r²SCAN+rVV10 gives the InBa2N (1 5 1) surface (space group Cmcm, #63) a vacuum work function of 1.8 eV.
r²SCAN+rVV10 gives the (101) surface of D022-TiGa3 (space group I4/mmm) a vacuum work function of 4.6 eV.
DFT-PBE gives AlInO3 (space group P63/mmc, #194) a magnetic moment per atom of 0.0 μB per atom.
r²SCAN+D4 gives CdSb2O4 (space group C2/m, #12) a minimum eigenvalue of the hole effective-mass tensor of 0.61 m₀, a maximum eigenvalue of the hole effective-mass tensor of 21.83 m₀, a m*_DOS,h of 1.86 m₀, a vertical energy spacing from the valence band edge to the next band below of 0.16 eV, a minimum splitting between the top two valence bands near the VBM of 0.11 eV and an abs(Ev↑ − Ev↓) of 0.00 eV.
DFT (r2SCAN) gives InPtTb (space group P-62m, #189) an average volume per atom of 22 Å^3/atom.
r²SCAN+rVV10 predicts that the Pt2B (10-13) surface (space group P63/mmc, #194) has an E_surf of 1.7 J/m2.
hybrid DFT (HSE06) gives ZnSbO2Cl (space group P4mm, #99) a theoretical minimum direct band gap of 3.77 eV.
DFT (r2SCAN) gives langasite-type TaGa3Ca3Si2O14 a theoretical minimum direct band gap of 4.85 eV.